formula & system & theory & remark & result \\
\hline
bare RuAl(110) & surface Ru atom (bonded to H, 6 Al and 4 Ru; 0.1 Å above the adsorbate-free surface's top heavy atom) beside reacted SiH(NMe2)3 (split into C6H18N3Si (on Ru) and H (on Ru)), coverage 1.00 per nm² & r²SCAN on r²SCAN+rVV10 geometries & other products may be lower & Bader atomic charge q(Ru) in the electronic ground state -1.66 e; net Bader charge of the core-ionized ruthenium atom, core-hole charge included -1.51 e \\
bare Ru(0001) & surface Ru atom (bonded to 9 Ru, and to F of the adsorbate; level with the adsorbate-free surface's top heavy atom; one of 3 alike) beside reacted SF4 (split into F3S (on Ru) and F (on Ru)), coverage 0.99 per nm² & r²SCAN on r²SCAN+rVV10 geometries & other products may be lower & Bader atomic charge q(Ru) in the electronic ground state 0.14 e; net Bader charge of the core-ionized ruthenium atom, core-hole charge included -0.14 e \\
borosilicate glass (4 B : 15 Si) with a single Ru interstitial & charge state 0, averaged over cells & DFT (r2SCAN) & the glass is a bond-switching model & atoms-in-molecules charge of Ru at the migration TS 0.15 e; total magnetisation at the diffusion saddle point 2 μ_B; nearest-neighbor distance of Ru at the transition state of migration 2.28 Å; strain energy of the amorphous host at the migration saddle point 1.13 eV \\
excess Ru atom dissolved in P-doped SiO2 glass with P:Si of 1:8 & charge state 0, averaged over cells & DFT (r2SCAN) & the glass is a bond-switching model & atoms-in-molecules charge of Ru at the migration TS 0.18 e; total magnetisation at the diffusion saddle point 2 μ_B; nearest-neighbor distance of Ru at the transition state of migration 2.15 Å; strain energy of the amorphous host at the migration saddle point 0.51 eV \\
pristine AlN(10-10) & Ru atom (bonded to 5 C, and to 2 N and 2 Al of the surface) of intact adsorbed RuCp2, areal coverage of 1.08 per square nanometer & r²SCAN on r²SCAN+rVV10 geometries & partly dissociated, with a bond stretched by over 18% & Bader atomic charge q(Ru) in the electronic ground state 0.57 e; net Bader charge of the core-ionized ruthenium atom, core-hole charge included 0.34 e; change in adsorbate Bader electron population from the ground state to the core-hole state (overestimates electron transfer) 0.50 \\
Ru adatom on a free-standing 1T-HfS2 monolayer with a nearest-neighbour S divacancy across the layer, one vacancy in the top and one in the bottom face & relaxed adsorption geometry & r²SCAN+rVV10 & - & QTAIM charge of Ru -1.09 e; Hirshfeld magnetic moment of Ru 0.00 μ_B; total spin moment of the cell 0 μ_B; nearest-neighbor Ru–Hf distance 2.48 Å \\
α-cristobalite SiO2(101) with 4.9 single silanols per nm² & Ru atom (in C7H5O2Ru; bonded to 7 C, and to O of the surface) of the adsorbed product of the step O-H* + RuCpEt(CO)2 → O-Ru(C5H5)(CO)2* + C2H6, coverage 0.61 per nm² & r²SCAN on r²SCAN+rVV10 geometries & the product may have lower forms & Bader atomic charge q(Ru) in the electronic ground state 0.92 e; net Bader charge of the core-ionized ruthenium atom, core-hole charge included 0.59 e; change in adsorbate Bader electron population from the ground state to the core-hole state (overestimates electron transfer) 0.21 \\
Ru interstitial in a-La2Si2O7 & charge state +2, averaged over cells & DFT (r2SCAN) & a learned potential made the glass & Bader charge of Ru at the start of migration 1.05 e; net magnetic moment (spin) before the hop 2 μ_B; nearest-neighbor distance of Ru in the initial state of migration 1.90 Å; strain energy of the amorphous host at the initial state of the hop 3.45 eV \\
an extra Ru atom in amorphous HfAl2O5 & charge +2, mean over cells & DFT (r2SCAN) & a learned potential made the glass & Bader charge of Ru at the start of migration 1.06 e; net magnetic moment (spin) before the hop 0 μ_B; nearest-neighbor distance of Ru in the initial state of migration 2.06 Å; strain energy of the amorphous host at the initial state of the hop 2.96 eV \\
one Ru atom adsorbed on 2% biaxially tensile-strained free-standing pristine graphene & relaxed adsorption geometry & r²SCAN+rVV10 & - & QTAIM charge of Ru 0.49 e; Hirshfeld magnetic moment of Ru 1.72 μ_B; total spin moment of the cell 2 μ_B; nearest-neighbor Ru–C distance 2.24 Å \\
Ru interstitial in a-LaAlO3 & for q = +2, averaged over cells with only the lowest-energy site of each counted & DFT (r2SCAN) & a learned potential made the glass & QTAIM charge of Ru 1.02 e; total spin moment of the cell 2 μ_B \\
one Ru atom on free-standing monolayer 1H-WS2 with one S vacancy in the upper face & where it lands from below & r²SCAN+rVV10 & - & QTAIM charge of Ru 0.40 e; Hirshfeld magnetic moment of Ru 1.40 μ_B; total spin moment of the cell 2 μ_B; nearest-neighbor Ru–S distance 2.25 Å; nearest-neighbor Ru–W distance 2.67 Å \\